DFT results

rhombohedral Ga₅NP₃As (112̄0) (R3m), 7.5 Å thick film / hybrid DFT (HSE06) / electron affinity χ: 3.79 eV
Ca4IrO6 (R-3c), Ga substituting for Ir, 1 in 4 / DFT-PBEsol / energy of substitution: -2.54 eV
hexagonal GaCrNbC (P6₃mc) / r²SCAN+rVV10 / density of states within about 0.4 eV of the Fermi energy: 0.618 states/eV per atom
NbWGe2Si2 (C2/m), (100) surface, 12.2 Å film / DFT (r2SCAN) / E_vac − EF: 4.32 eV
monoclinic ordered CdS₀.₄Se₀.₆ (100) (C2), 18.9 Å thick film / DFT (r2SCAN) / electron affinity χ: 4.99 eV
hexagonal GaPt₂Mg₄Ge (112̄0) (P6̄m2), 10.9 Å thick film / r²SCAN+rVV10 / surface energy per unit area: 1.34 J/m2
triclinic CaCO₃ (calcium carbonate) (P1̄), (001) surface, 18.7 Å thick film / HISS / computed smallest direct gap: 7.126 eV
V4CoRu3 (Im-3m) / PET-OMat-S (machine-learned potential) / incompressibility: 217 GPa
Ti6IrGe2 (P-62m), neutral O interstitial, 27-atom cell, from the pure elements / DFT (LDA) (remark: doubtful: it includes the strain energy of another functional's geometry) / defect formation enthalpy ΔHf: -4.76 eV
monoclinic AlIn₅N₃As₃ (Cm), Si incorporated on the As sublattice (site 2 of 3), 1 out of 9 / DFT (LDA) / density of states within about 0.4 eV of the Fermi energy: 0.105 states/eV per atom
tetragonal Ag₂PO₄ (I4/mmm), neutral vacant Ag site, 28-atom supercell, referenced to the pure elements / mBEEF (remark: doubtful: it includes the strain energy of another functional's geometry) / defect formation enthalpy ΔHf: 1.00 eV
monoclinic GaInCu₂Se₂Te₂ (100) (C2), 11.8 Å thick film / HISS+SOC / E_vac − E_VBM: 5.51 eV
rhombohedral Zn₂HgCd₂Se₅ (112̄0) (R3m), 6.3 Å thick film / HISS / E_vac − E_VBM: 6.42 eV
hexagonal AlNiGd (P6̄2m) / SevenNet-0 (machine-learned potential) / single-crystal elastic constant C44: 30.11 GPa / Poisson's ratio (Voigt–Reuss–Hill average): 0.389 / longitudinal acoustic velocity (polycrystalline average): 4.086 km s⁻¹ / polycrystalline shear wave velocity: 1.742 km s⁻¹ / Debye temperature from elastic constants: 221.4 K
LiNbO3-type magnesium titanate (112̄0), 7.6 Å thick film / r²SCAN+D3(BJ) / surface energy per unit area: 1.82 J/m2
triclinic Cd₂Zn₃MgS₄Se₂ (P1) / DFT (LDA) (remark: doubtful: it includes the strain energy of another functional's geometry) / Mg₂CdS₂Se–Zn₂CdS₂Se mixing energy (Cmc21 endmembers as reference): 3.952 meV/atom